| Compound | System | Theory | Remark | Result |
|---|---|---|---|---|
| OH-terminated m-ZrO$_{2}$($\bar{1}$11) (4.5 bridging OH nm⁻²) | Zr atom (in C6H17N2OZr; bonded to 2 N and O, and to 2 O of the surface) of the adsorbed product of the step O-Zr(NEtMe)3* + H2O → O-Zr(NEtMe)2(OH)* + HNEtMe (earlier: Zr(NEtMe)4 binds at O-H and loses NEtMe as HNEtMe), areal coverage of 0.75 per square nanometer | r²SCAN+rVV10 | the product may have lower forms | shortest bond length Zr-N 2.09 Å; longest bond length Zr-N 2.21 Å; bond length Zr-O 2.09 Å; shortest bond length Zr-O (to the surface) 1.91 Å; longest bond length Zr-O (to the surface) 2.20 Å; height above the adsorbate-free surface's top heavy atom 1.2 Å |
| Si(100)-(2×1), with one Cl on each dimer atom | Zr atom (in C8H24N4Zr; bonded to 4 N, and to Cl of the surface) of reacted Zr(NMe2)4 (split into C6H18ClN3Zr (with Cl from the slab, with no bond to the surface) and C2H6N (on Si)), coverage 0.85 per nm² | r²SCAN+rVV10 | other products may be lower | shortest bond length Zr-N 2.03 Å; longest bond length Zr-N 2.67 Å; bond length Zr-Cl (to the surface) 2.54 Å; height above the adsorbate-free surface's top heavy atom 2.1 Å |
| pristine Ir(111) | Zr atom (bonded to 4 N, and to 2 Ir of the surface) of intact adsorbed Zr(NMe2)4, areal coverage of 0.98 per square nanometer | r²SCAN+rVV10 | - | shortest bond length Zr-N 2.07 Å; longest bond length Zr-N 2.38 Å; bond length Zr-Ir (to the surface) 2.87 Å; height above the adsorbate-free surface's top heavy atom 2.5 Å |
| Si$_{3}$N$_{4}$(0001) (β phase, NH$_{2}$: 6.0 nm⁻², NH: 6.0 nm⁻²) | Zr atom (in C6H18N3Zr; bonded to 3 N, and to 2 N of the surface) of the adsorbed product of the step N-H* + Zr(NMe2)4 → N-Zr(NMe2)3* + HNMe2, areal coverage of 0.67 per square nanometer | r²SCAN+rVV10 | the product may have lower forms | shortest bond length Zr-N 2.08 Å; longest bond length Zr-N 2.14 Å; shortest bond length Zr-N (to the surface) 2.14 Å; longest bond length Zr-N (to the surface) 2.65 Å; height above the adsorbate-free surface's top heavy atom 1.6 Å |
| α-cristobalite SiO$_{2}$ (101) with silanol number α$_{OH}$ = 4.9 nm⁻² (single silanols) | Zr atom (in C9H24N3Zr; bonded to 3 N, and to 2 O of the surface) of the adsorbed product of the step O-H* + Zr(NEtMe)4 → O-Zr(NEtMe)3* + HNEtMe, areal coverage of 0.61 per square nanometer | r²SCAN+rVV10 | the product may have lower forms | shortest bond length Zr-N 2.05 Å; longest bond length Zr-N 2.14 Å; shortest bond length Zr-O (to the surface) 2.01 Å; longest bond length Zr-O (to the surface) 2.55 Å; height above the adsorbate-free surface's top heavy atom 1.4 Å |
| amorphous InGaZnO4 with 6.9 OH per nm² | Zr atom (in C8H25N4Zr; bonded to 4 N, and to 2 O of the surface) of reacted Zr(NMe2)4 (turned into C8H25N4Zr (with H from the slab, on Ga and O)), coverage 0.86 per nm² | r²SCAN+rVV10 | one small patch, and a learned potential made the glass; the surface is metastable, as it has a lower form; other products may be lower | shortest bond length Zr-N 2.09 Å; longest bond length Zr-N 2.46 Å; shortest bond length Zr-O (to the surface) 2.08 Å; longest bond length Zr-O (to the surface) 2.16 Å; height above the adsorbate-free surface's top heavy atom 1.2 Å |
| clean CoSi$_{2}$(111) with the surface stacking sequence Si/Co/Si | Zr atom (bonded to 4 N, and to 3 Co of the surface) of intact adsorbed Zr(NMe2)4, areal coverage of 0.91 per square nanometer | r²SCAN+rVV10 | - | shortest bond length Zr-N 2.09 Å; longest bond length Zr-N 2.33 Å; shortest bond length Zr-Co (to the surface) 3.20 Å; longest bond length Zr-Co (to the surface) 3.26 Å; height above the adsorbate-free surface's top heavy atom 1.8 Å |